First-principles data

crystal & case & theory & remark & harmonic wavenumber [cm-1] \\
\hline
α-cristobalite SiO2(101) slab bearing 4.9 single silanols (≡Si-OH) per square nanometer of surface & band of the Si-O stretch of OH bonded to Hf and Si (one mode per cell) at the reacting site after the step O-H* + Hf(OMe)4 → O-Hf(OMe)3* + MeOH, 1.6 nm² surface cell & rev-vdW-DF2 & such values missed their lab check in r2SCAN+rVV10; the product may have lower forms & 822 \\